First-principles data

## (11$\bar{2}$0) SrIn$_2$SnO$_6$ surface in R$\bar{3}$, 11.1 Å film
LDA results
remark: doubtful: it includes the strain energy of another functional's geometry
surface formation energy: 1.3 J/m2

## Pb5HgTe6 in C2/m, (010) surface, 6.8 Å film
PET-MAD-S 1.6 (machine-learned potential) results
surface formation energy: 0.5 J/m2

## (110) NiCuAl$_2$ surface in P4/mmm, 8.2 Å film
r2SCAN results
surface formation energy: 1.5 J/m2

## (11$\bar{2}$0) Ge$_4$S$_2$SeTe surface in R3m, 3.9 Å film
HSEsol results
remark: doubtful: it includes the strain energy of another functional's geometry
surface formation energy: 0.2 J/m2

## LaRhGe2 in Cmcm, (001) surface, 6.5 Å film
HISS results
remark: doubtful: it includes the strain energy of another functional's geometry
surface formation energy: 1.2 J/m2

## Fe2Al in I41/amd, (001) surface, 5.6 Å film
PBEsol results
surface formation energy: 1.9 J/m2

## Y2Rh2Zn in C2/c, (100) surface, 19.1 Å film
PBEsol results
surface formation energy: 1.5 J/m2

## Ti5Mo3 in P4/mmm, (110) surface, 4.5 Å film
LDA results
remark: doubtful: it includes the strain energy of another functional's geometry
surface formation energy: 2.4 J/m2